Computed values

Q: What does RPBE give for a (01-18)-oriented surface of Ag$_2$MnCrSe$_4$ in No. 160 (slab: large)?
A: The energy of hydrogen adsorption with the revised Perdew–Burke–Ernzerhof (RPBE) functional is 0.51 eV, the ΔE$_{ads}$(CO) at the RPBE level is -0.63 eV and the DFT-RPBE adsorption energy of atomic hydrogen minus that of CO is 1.14 eV.

Q: What does RPBE give for RhPtSb2 in Pmma (slab: large)?
A: The energy of hydrogen adsorption with the revised Perdew–Burke–Ernzerhof (RPBE) functional is -0.21 eV, the energy of sulfur adsorption with the revised Perdew–Burke–Ernzerhof (RPBE) functional is -0.12 eV and the ΔE_H* − ΔE_S* (RPBE) is -0.09 eV.

Task: estimate the RPBE result for a (10-10)-oriented surface of PdPt$_3$Pb$_4$ in No. 194.
Answer: energy of hydrogen adsorption with the revised Perdew–Burke–Ernzerhof (RPBE) functional -0.37 eV, energy of sulfur adsorption with the revised Perdew–Burke–Ernzerhof (RPBE) functional -0.43 eV and ΔE_H* − ΔE_S* (RPBE) 0.06 eV

Q: What does RPBE give for a (0001)-oriented surface of ZrCu$_2$As$_2$ in No. 194?
A: The energy of hydrogen adsorption with the revised Perdew–Burke–Ernzerhof (RPBE) functional is 0.43 eV, the ΔE$_{ads}$(CO) at the RPBE level is -0.14 eV and the DFT-RPBE adsorption energy of atomic hydrogen minus that of CO is 0.57 eV.

Task: estimate the RPBE result for a (111)-oriented surface of NiIn$_3$ in No. 136 (remark: relaxed again to a volume 8% larger than its try's).
Answer: energy of hydrogen adsorption with the revised Perdew–Burke–Ernzerhof (RPBE) functional 0.11 eV

Q: What does RPBE give for a (10-13)-oriented surface of MnAu$_3$Sn$_4$ in No. 164?
A: The energy of hydrogen adsorption with the revised Perdew–Burke–Ernzerhof (RPBE) functional is 0.18 eV, the ΔE$_{ads}$(CO) at the RPBE level is -0.68 eV and the DFT-RPBE adsorption energy of atomic hydrogen minus that of CO is 0.85 eV.

Q: What does RPBE give for the (010) surface of Mn5FeN2 in Cmmm (slab: large)?
A: The energy of hydrogen adsorption with the revised Perdew–Burke–Ernzerhof (RPBE) functional is -0.24 eV, the energy of nitrogen adsorption with the revised Perdew–Burke–Ernzerhof (RPBE) functional is -0.93 eV and the ΔE_H* − ΔE_N* (RPBE) is 0.70 eV.

Q: What does RPBE give for a (021)-oriented surface of PaSnGe in No. 63?
A: The energy of hydrogen adsorption with the revised Perdew–Burke–Ernzerhof (RPBE) functional is -0.04 eV.

Q: What does RPBE give for the (10-17) facet of neodymium copper phosphide NdCu4P2 in R-3m?
A: The energy of hydrogen adsorption with the revised Perdew–Burke–Ernzerhof (RPBE) functional is -0.40 eV, the ΔE$_{ads}$(CH$_3$) at the RPBE level is 0.70 eV and the DFT-RPBE adsorption energy of atomic hydrogen minus that of CH$_3$ is -1.10 eV.

Q: What does RPBE give for the (0001) facet of lanthanum iridium iodide La2IrI2 in P-3m1 (slab: large)?
A: The energy of hydrogen adsorption with the revised Perdew–Burke–Ernzerhof (RPBE) functional is -0.19 eV, the ΔE$_{ads}$(CO) at the RPBE level is -0.01 eV and the DFT-RPBE adsorption energy of atomic hydrogen minus that of CO is -0.18 eV.

Q: What does RPBE give for a (001)-oriented surface of Pb$_2$MgZn$_7$Sn$_2$O$_8$ in No. 1 (remark: relaxed again to a volume 9% larger than its try's)?
A: The energy of hydrogen adsorption with the revised Perdew–Burke–Ernzerhof (RPBE) functional is 0.16 eV, the ΔE$_{ads}$(OH) at the RPBE level is 0.60 eV and the DFT-RPBE adsorption energy of atomic hydrogen minus that of OH is -0.44 eV.

Q: What does RPBE give for the (110) surface of CoIrIn6 in Cmmm?
A: The energy of hydrogen adsorption with the revised Perdew–Burke–Ernzerhof (RPBE) functional is -0.38 eV, the energy of sulfur adsorption with the revised Perdew–Burke–Ernzerhof (RPBE) functional is -1.00 eV and the ΔE_H* − ΔE_S* (RPBE) is 0.62 eV.

Q: What does RPBE give for the (001) surface of NaTi9Ta4NS25 in P1 (remark: relaxed again to a c axis 12% longer than its try's)?
A: The energy of hydrogen adsorption with the revised Perdew–Burke–Ernzerhof (RPBE) functional is -0.12 eV, the ΔE$_{ads}$(OH) at the RPBE level is 1.02 eV and the DFT-RPBE adsorption energy of atomic hydrogen minus that of OH is -1.14 eV.

Task: estimate the RPBE result for a (100)-oriented surface of Eu$_3$GaO in No. 140.
Answer: energy of hydrogen adsorption with the revised Perdew–Burke–Ernzerhof (RPBE) functional -0.23 eV, ΔE$_{ads}$(NH$_2$) at the RPBE level -0.92 eV and DFT-RPBE adsorption energy of atomic hydrogen minus that of NH$_2$ 0.69 eV

Task: estimate the RPBE result for a (001)-oriented surface of LaPb$_7$ in No. 123.
Answer: energy of hydrogen adsorption with the revised Perdew–Burke–Ernzerhof (RPBE) functional 0.65 eV, ΔE$_{ads}$(CO) at the RPBE level -0.01 eV and DFT-RPBE adsorption energy of atomic hydrogen minus that of CO 0.66 eV

Q: What does RPBE give for a (10-14)-oriented surface of LuTiN$_2$ in No. 166?
A: The energy of hydrogen adsorption with the revised Perdew–Burke–Ernzerhof (RPBE) functional is 0.04 eV.